First-principles data

## Mo₂SrBaO₆ (space group P4/mmm)
r²SCAN results
remark: doubtful: it includes the strain energy of another functional's geometry
E_f: -2.64 eV atom⁻¹

## PdNi (space group C2/m)
PET-OMat-S (machine-learned potential) results
E_f: 0.02 eV atom⁻¹

## zinc-blende AlP (space group F-43m)
r²SCAN results
E_f: -0.75 eV atom⁻¹
observed: formation enthalpy -39.8 kcal/mol (298 K)

## Ta₂CdZnO₇ (space group Imma)
PBE results
remark: doubtful: it includes the strain energy of another functional's geometry
E_f: -2.37 eV atom⁻¹

## Pd₂Co₂GeSi₃ (space group Pm)
PBE results
remark: doubtful: it includes the strain energy of another functional's geometry
E_f: -0.47 eV atom⁻¹

## Sc₂SnS₂Te₂ (space group I-4m2)
PET-MAD-S 1.6 (machine-learned potential) results
E_f: -1.15 eV atom⁻¹

## CdP₂ (space group I4₁22)
PET-OMAD-S (machine-learned potential) results
E_f: -0.11 eV atom⁻¹

## Co₂RhPt (space group R-3m)
PBEsol results
E_f: 0.04 eV atom⁻¹

## SnZnCs₆Te₆ (space group Cm)
r²SCAN results
remark: doubtful: it includes the strain energy of another functional's geometry
E_f: -1.04 eV atom⁻¹

## Ge₄WSiO₈ (space group P2/m)
LAK results
remark: doubtful: it includes the strain energy of another functional's geometry
E_f: -1.62 eV atom⁻¹

## Ge₇Sn (space group Cm)
PBEsol results
E_f: 0.05 eV atom⁻¹

## CuLaSrO₄ (space group Cmcm)
MACE-MPA-0 (machine-learned potential) results
E_f: -2.38 eV atom⁻¹

## La3TiSc2O9 (space group Cmmm)
WC results
E_f: -3.48 eV atom⁻¹

## GaInSe₃ (space group R-3c)
PBE results
E_f: -0.31 eV atom⁻¹

## Ag4CoO3 (space group Cc)
PBE+U results
E_f: -0.42 eV atom⁻¹

## AlGa₂SbAs₂ (space group P3m1)
vdW-DF-C09 results
E_f: -0.23 eV atom⁻¹

## ZrHf₂C₃ (space group P-3m1)
PET-MAD-S 1.6 (machine-learned potential) results
E_f: -1.10 eV atom⁻¹

## Ga2SbAs (space group P3m1), P3m1 order with 12% unlike pairs
r²SCAN results
remark: doubtful: it includes the strain energy of another functional's geometry
E_f: -0.30 eV atom⁻¹

## Ba2In2O5 (space group Ima2)
SevenNet-l3i5 (machine-learned potential) results
E_f: -2.05 eV atom⁻¹

## MgCdSSe (space group P3m1)
PBE+D3(BJ) results
E_f: -0.98 eV atom⁻¹

## CuAlTe2 (space group R-3m)
PBE results
E_f: -0.14 eV atom⁻¹

## ZrHf₃O₈ (space group P-1)
PBE results
E_f: -3.49 eV atom⁻¹

## BiSbSe₃ (space group R3m)
PBEsol+D3(BJ) results
E_f: -0.31 eV atom⁻¹

## FeLa₂NaO₆ (space group R-3)
r²SCAN results
E_f: -2.71 eV atom⁻¹